First-principles data

## tetragonal Hf5Co4Pd (101) (P4/mmm), 9.2 Å film
PBEsol+SOC results
WF: 4.18 eV

## MnRuNiGa (F-43m), (110) surface, 6.2 Å film
HSE06 results
WF: 4.25 eV

## SrAg5In, (100) film, about 7 Å thick
HSEsol+SOC results
WF: 4.00 eV

## tetragonal NbNiSi2 (100) (P4/nmm), 3.5 Å film
HSE06 results
remark: doubtful
WF: 4.67 eV

## tetragonal SrMg2AuGa (100) (I4mm), 6.6 Å film
LDA results
WF: 3.49 eV

## orthorhombic V2Ru (001) (Cmcm), 4.2 Å film
PBEsol results
WF: 4.56 eV

## monoclinic Sc5SbSe5 (100) (C2/m), 17.3 Å film
r²SCAN+SOC results
WF: 3.72 eV

## tetragonal Sr2Mn3As2O2 (100) (I4/mmm), 5.8 Å film
HSE06 results
remark: doubtful
WF: 3.02 eV

## CrAl2, thin film exposing the (001) face, about 12 Å thick
r²SCAN results
remark: doubtful
WF: 4.61 eV

## rhombohedral CrTiSiN (11-20) (R3m), 8.7 Å film
HSE06 results
WF: 3.35 eV

## L12 NbRh3 (111), 6.7 Å film
HSE12+SOC results
WF: 5.07 eV

## monoclinic IrCu (100) (C2/m), 10.7 Å film
mTASK results
WF: 4.71 eV